An Au interstitial (Au_i) in monoclinic hafnium oxide (net spin 1 μB at charge 0 and 0 μB at charge -1) was studied in DD-r2SCAN + one-dimensional multiphonon theory with HSE06 coupling (remark: one charge is never the lowest (negative U); one vibration describes it poorly; depends on where the coupling is taken; such values missed their lab check badly, and real capture can be far faster), where its direct MPE electron capture cross section at 300 K (initial charge 0) equals 7.5e-20 cm². Within HSE06 + one-dimensional multiphonon theory, a N vacancy (V_N) in gallium nitride (net spin 0 μB at charge +3 and 1 μB at charge +2) (remark: one charge is never the lowest (negative U); other routes probably dominate; the repulsion is overstated; depends on where the coupling is taken; such values missed their lab check badly, and real capture can be far faster) is found to have a σp (direct multiphonon, 300 K, q = +2) of 5.3e-22 cm², a σp (direct multiphonon, 150 K, q = +2) of 1.7e-23 cm², a σp (direct multiphonon, 450 K, q = +2) of 2.5e-21 cm², a direct multiphonon hole capture coefficient at 300 K for the defect in charge state +2 of 5.3e-15 cm³/s and an activation energy of the hole capture cross section near 300 K for charge state +2 of 0.11 eV. Within DD-r2SCAN + one-dimensional multiphonon theory with HSE06 coupling, interstitial N in 4H-SiC [P63mc] (net spin 0 μB at charge +1 and 1 μB at charge 0) (remark: depends on where the coupling is taken; such values missed their lab check badly, and real capture can be far faster) is found to have a σp (direct multiphonon, 300 K, q = 0) of 1.1e-16 cm². As on N's site in β-Si3N4 [P63/m] (on the N site with 3 Si neighbours at a mean 1.74 Å, net spin 0 μB at charge -2 and 1 μB at charge -3) was studied in HSE06 + one-dimensional multiphonon theory (remark: it has rearranged away from the named sites; one charge is never the lowest (negative U); the repulsion is overstated; such values missed their lab check badly, and real capture can be far faster), where its direct MPE electron capture cross section at 300 K (initial charge -2) equals 1e-21 cm², its direct MPE electron capture cross section at 150 K (initial charge -2) equals 4.5e-24 cm², its direct MPE electron capture cross section at 450 K (initial charge -2) equals 1.1e-20 cm², its direct multiphonon electron capture coefficient at 300 K for the defect in charge state -2 equals 1.4e-14 cm³/s and its apparent activation energy for thermally activated electron capture, from σn(T) near 300 K, capture at charge -2 equals 0.17 eV. Within r2SCAN + one-dimensional multiphonon theory with HSE06 coupling, substitutional Pt on the Ga site (Pt_Ga) in monoclinic IGZO [P2/m] (with its cations ordered, net spin 0 μB at charge +1 and 1 μB at charge 0) (remark: a lower electronic state was found; such values missed their lab check badly, and real capture can be far faster) is found to have a σp (direct multiphonon, 300 K, q = 0) of 2e-16 cm².